First-principles data

Sr2AgHg in Amm2, (0 0 1) slab by RPA, on RPBE's structures (remark: relaxed again to a volume 11% larger than its try's) → E_ads^RPA(CO) -0.15 eV
CuZn2GaTe4 in I-42m, (0 0 1) slab, sites: 1 by RPA, on RPBE's structures → E_ads^RPA(CO) -0.06 eV